We ran DLPNO-CCSD(T)/CBS//B3LYP-D4 plus ωB97M-V/SMD solvation on neutral aqueous hydrolysis of GeH2(SiH3)–SiH3 (a cluster mimicking SiGe) at the Ge–Si bond (neat H₂O, direct path not via an adduct, 3 added explicit H₂O) (remark: this method missed its lab check) and found that its reactant-complex free energy at 25 °C, referenced to the free reactants is 23.4 kJ mol⁻¹, its G(TS1) − G(separated reactants) for Ge-O formation and Ge-Si cleavage at 25 °C is 211.4 kJ mol⁻¹, its ΔG of the intermediate vs. separated reactants (bond broken, new group bound to the center, 25 °C) is 204.2 kJ mol⁻¹ and its ΔGPC relative to isolated reactants (T = 25 °C) is 35.1 kJ mol⁻¹.

We ran CCSD(T)//ωB97X-D3(BJ) on e + GeH3(C2H3) → GeH3 + C2H3⁻ (dissociative attachment, gas phase) (remark: not checked against measurements) and found that its thermodynamic threshold (T = 0 K) is 2.99 eV.

We ran r2SCAN + Boltzmann transport with a constant relaxation time on orthorhombic Cs2Cu5Se4 in Cmcm (r2SCAN-optimized geometry with lattice parameters a < c < b) (remark: this method missed its lab check on Hall coefficients for a constant mean free path; a component's sign depends on the scattering that is assumed; so anisotropic that a polycrystal's value can lie far from the mean; numerically unsure, as it hardly conducts in one direction) and found that its low-field ordinary Hall constant at 295 K for a field applied along the a direction (positive if hole-like) is 44.0 ×10⁻¹⁰ m³/C, its low-field ordinary Hall constant at 295 K for a field applied along the b direction (positive if hole-like) is 10.1 ×10⁻¹⁰ m³/C, its RH (ordinary, B → 0, B ∥ c, T = 295 K, negative if electron-like) is -8.73 ×10⁻¹⁰ m³/C and its orientationally averaged weak-field ordinary Hall coefficient at 295 K is 15.1 ×10⁻¹⁰ m³/C.

We ran r2SCAN+rVV10 on the reaction [C6H17NSi2]H* + Ru(EtCp)2 → [C6H17NSi2]Ru(EtCp)* + EtCpH (Ru(EtCp)2 = bis(ethylcyclopentadienyl)ruthenium) at a full inhibitor layer of hexamethyldisilazane (bound by SiMe3(NHSiMe3) → Si2C6H18N* + ½ H2; 1.9 per nm²), less one molecule per cell, on bare Ru(0001) (1.57 nm² cell) (remark: not checked against measurements; other bonds change too) and found that its apparent activation energy relative to the separated reactants is 1.47 eV, its adsorbed-product state energy with respect to the isolated reactants is 0.96 eV and its overall energy change of reaction from isolated reactants to isolated products is 2.10 eV.

We ran transition-state theory on r2SCAN+rVV10 on the reaction [C5H4N]* + Ru(EtCp)(dmpd) → dmpd* + [C5H4N]Ru(EtCp)* (Ru(EtCp)(dmpd) = (2,4-dimethylpentadienyl)(ethylcyclopentadienyl)ruthenium) at a full inhibitor layer of pyridine (bound by pyridine → C5H4N* + ½ H2; 4.5 per nm²) on clean (100)-oriented TiN surface (cell footprint 1.78 nm², gas pressure set to 10 Pa) (remark: not checked against measurements; from a constrained structure, not a true saddle; with estimated vibrations) and found that its Arrhenius activation energy Ea with the adsorbed state as initial state, T = 250 °C is 7.38 eV, its log10 of the first-order pre-exponential factor for reaction of the adsorbed species in s⁻¹ at 250 °C is 13.6, its base-10 logarithm of the unimolecular rate constant from the adsorbed state in s⁻¹ at 250 °C is -57.6 and its log10 of the probability of reaction per gas-surface collision at 250 °C is -71.4.

We ran LC-ωPBE-D3(BJ)/SMD//B3LYP-D4 on bond-breaking attack by aqueous HF, with H3O⁺ present, on the Sn–O bond of the Sn-silicate model cluster Sn(OH)3–OSi(OH)3 (microsolvated by 3 additional H2O, c(preassociated etchant) = 1 mol/L, entering ligand first adds to the metal center) (remark: this method missed its lab check; in ωB97M-V/SMD it lies below a neighboring minimum, so is no barrier from that side; includes the metal's uptake of water; the metal may hold too few waters; forms with a further bridge, which can be much lower, were left out) and found that its Gibbs free energy of TS2 (2 H transfers) relative to the separated reactants at 25 °C is -61.1 kJ mol⁻¹.

When the gas-phase electron-impact dissociative ionization e + FeBr2(CO)2 → FeBr2(CO)⁺ + CO + 2e is calculated with r2SCAN-D4//ωB97X-D3(BJ) (remark: not checked against measurements), the thermodynamic threshold (T = 0 K) is 9.67 eV.

We ran r2SCAN+rVV10 on polar orthorhombic (Pca21) Hf0.5Zr0.5O2 with Ti on 6.25% of the cation sites (film orientation (111), biaxial strain +2%, one Hf15Zr15Ti2O64 SQS, switching path: uniform, via tetragonal) and found that its mean displacement of the anion sublattice relative to the cation sublattice is 0.502 angstrom and its effective anion charge averaged over the switching path is -1.94 e.

When a vacancy–P defect pair (Vac_O–P_Si) in low quartz (silicon dioxide) (μ_tot(q = +1) = 0 μB, μ_tot(q = 0) = 1 μB, q = 0 in a metastable atomic configuration) is calculated with HISS (remark: the carrier changes its orbital on the way; from an extrapolated curve; such barriers missed their lab check, and real ones can be far lower), the classical electron capture barrier at charge +1 from the configuration coordinate diagram is 0.00 eV.

We ran ωB97M-V/SMD//B3LYP-D4 with no outer waters on the aqueous conversion of [Pb(OH)(H2O)4]⁺ (roughly square pyramidal, singlet) to [Pb(OH)(H2O)]⁺ (bent, singlet) (water gained or lost referenced to the liquid) (remark: not checked against measurements) and found that its standard Gibbs free energy change at 25 °C is -2.7 kJ mol⁻¹.

We ran transition-state theory on ωB97M-V//r2SCAN+rVV10 on the reaction [C5H7O2]* + HfCp2Me2 → Me* + [C5H7O2]Hf(C5H5)2Me* (HfCp2Me2 = bis(cyclopentadienyl)dimethylhafnium) at a full inhibitor layer of acetylacetone (enol) (bound by Hacac + OH* → C5H7O2* + H2O; 3.3 per nm²), less one molecule per cell, on amorphous HfO2 with 6.7 OH per nm² (1.19 nm² cell, gas at 10 Pa) (remark: not checked against measurements; an unconfirmed saddle; one patch of a glass that a learned potential made; with estimated vibrations) and found that its Arrhenius activation energy Ea with the adsorbed state as initial state, T = 250 °C is 1.40 eV, its base-10 logarithm of the unimolecular rate constant from the adsorbed state in s⁻¹ at 250 °C is -2.2 and its log10 of the forward turnover frequency in s⁻¹ at 250 °C, neglecting the reverse reaction is -10.1.

We ran r2SCAN+rVV10 on a Cl atom (bonded to Si; one of 5 alike) of intact adsorbed Si2Cl6 on Ir(111) slab with a p(2×2) array of O adatoms in threefold fcc positions (¼ monolayer) (surface coverage 0.98 nm⁻²) (remark: at best metastable, as a reacted form is lower) and found that its r(Cl-Si) is 2.03 angstrom and its height along the surface normal, measured from the adsorbate-free slab's topmost heavy atom is 4.5 angstrom.

When Si2H6* dissociation to 2 SiH3* on Mo(111) is calculated with harmonic transition-state theory on optB88-vdW//rev-vdW-DF2 (remark: the same calculation in rev-vdW-DF2 missed its lab check on barriers; it probably has a faster way to split), the log10(k1/s⁻¹), forward step, T = 200 °C is 12.0, the log10(k1/s⁻¹), forward step, T = 300 °C is 12.1, the log10(k1/s⁻¹), forward step, T = 400 °C is 12.2, the lg(k_rev/s⁻¹) at 300 °C, site-normalised, unit coverages is -12.8 and the common logarithm of the reaction probability per molecule striking the surface from the gas at 300 °C is 0.0.

When a single Cu adatom at an A-type step on Cu(111) with W in every other edge site is calculated with r2SCAN+rVV10 (remark: this method missed its lab check on metal adatoms; the slab's magnetism may be an artefact; the added element's arrangement is assumed), the E_ads(step foot) relative to the gas-phase atom (negative = exothermic) is -4.106 eV.

When MoCl5 adsorbed on a full inhibitor layer of butylphosphonic acid (bound by BuPO3H2 + OH* → PC4H10O3* + H2O; 4.5 per nm²) on hydroxylated m-ZrO2(-111) surface (4.5 bridging OH/nm²) (1.33 nm² supercell) is calculated with r2SCAN+rVV10 (remark: the reference layer relaxed to a lower form), the adsorbate net charge from Bader analysis is -0.01 e.

We ran r2SCAN+rVV10 on polar orthorhombic (Pca21) HfO2 with 6.25% Si on the cation sites, the dopants filling adjacent cation planes in turn, normal to the b axis (fully relaxed Hf30Si2O64 supercell) and found that its average volume per cation is 32.97 Å^3 and its mean displacement of the anions along the polar axis from the cubic fluorite positions is 0.225 angstrom.